Crystal; Space group; Case; Method; Remark; Surface energy γ [J m⁻²]
TiIrPt2 (001) surface; #123; -; DFT-r2SCAN; -; 2.67
Cu2HgAl2Te5 (401) surface; #21; -; r2SCAN+rVV10; may be polar; 0.52
BeGaAsTe (021) surface; #17; -; r2SCAN+rVV10; -; 0.74
ScZr2TaSnC3 (10-10) surface; #186; -; DFT-r2SCAN; -; 1.83
Hf2Ni2AlSb (112) surface; #122; NM calculation; DFT-r2SCAN; may be polar; 1.93
NaHfS2 (10-11) surface; #194; -; DFT-r2SCAN; -; 0.65
U2Co3Be (10-11) surface; #194; NM calculation; DFT-PBEsol; -; 2.74
HfCo2 (20-21) surface; #194; -; DFT-r2SCAN; -; 2.51
Ni6V2O9 (113) surface; #2; -; DFT-r2SCAN; -; 1.09
KSbF6; P42/mcm; (001) surface; DFT-r2SCAN; -; 0.21
Mg16Sb8N23F (001) surface; #1; -; DFT-r2SCAN; may be polar; 1.28
Y3IrO (001) surface; #63; -; DFT-r2SCAN; -; 1.02
BeZnGe2As4 (100) surface; #7; -; DFT-r2SCAN; -; 0.71
KAlAs2S5 (1-20) surface; #1; -; DFT-r2SCAN; -; 0.36
Y2HfGeN2 (20-21) surface; #194; -; DFT-r2SCAN; -; 1.31
Ti8Ge16O47Se; P1; (1-10) surface; DFT-r2SCAN; -; 0.63
Na2W3S4 (11-20) surface; #148; -; DFT-r2SCAN; -; 0.90
Y3Ni11 (111) surface; #225; -; DFT-r2SCAN; -; 1.46
Sc3TaFe8 (113) surface; #115; -; DFT-r2SCAN; -; 2.43
Ni3PtN (211) surface; #221; NM calculation; DFT-PBEsol; -; 2.13
BaBeO2 (100) surface; #122; -; DFT-r2SCAN; perhaps lowered by a distortion; 0.25
Ag2GaO3; P63/mcm; (21-30) surface; DFT-r2SCAN; -; 0.78
La2TiO5; Pnma; (110) surface; r2SCAN+U; -; 0.80
Ga2Ge2S5 (001) surface; #33; -; DFT-r2SCAN; -; 0.42
TiNbNi6 (021) surface; #25; NM calculation; DFT-r2SCAN; -; 2.54
MgGeP2; I-42d; (102) surface; DFT-r2SCAN; -; 0.84
LaAlBr6 (201) surface; #91; -; DFT-r2SCAN; -; 0.10
Pt4ZnGa4Si3 (221) surface; #111; -; DFT-r2SCAN; -; 1.13
V7Mn6Fe2 (10-2) surface; #10; -; DFT-r2SCAN; -; 2.38
Tl2WO6 (102) surface; #13; -; DFT-r2SCAN; may be polar; 0.72
Li3Ta8Co8Ga3Sn5 (01-12) surface; #160; NM calculation; DFT-r2SCAN; may be polar; 2.32
Ag2CO3; P21/m; (11-1) surface; DFT-r2SCAN; -; 0.33